DFT results

[DFT (r2SCAN)] scheelite-type strontium chromate(1 1 2) surface, non-spin-polarized: surface energy per unit area = 0.51 J m-2
[Boltzmann equation in the hybrid HSE06] ilmenite cadmium metastannate (R-3, rhombohedral): coherence fraction κ_C/κ_L at room temperature (HSE06, BTE) = 3.44 %, anisotropy factor κ_lat(max)/κ_lat(min) at room temperature from the BTE with the HSE06 hybrid functional = 1.45, HSE06 Boltzmann-transport lattice thermal conductivity κ_l along the poorest-conducting direction at room temperature = 5.75 W m-1 K-1, phonon ⟨Γ/ω⟩ at room temperature (HSE06, BTE) = 1.78 %, orientation-averaged phonon thermal conductivity at room temperature calculated with the HSE06 hybrid functional = 7.47 W m-1 K-1
[the Wannier-Mott model (on r2SCAN's masses and permittivity)] wolframite InTaO4 (P2/c): E_b (Wannier-Mott) = 0.597 eV, a_exc (Wannier-Mott) = 2.7 Å
[DFT (r2SCAN)] Rh2HfSi (Cmcm, orthorhombic): photon-energy span of the hyperbolic band = 0.00 eV, chroma in the L*a*b* color space = 4, CIE 1976 lightness (L*) = 77, CIE a* = 3, CIE b* = 3, lowest of the three principal plasma energies = 3.08 eV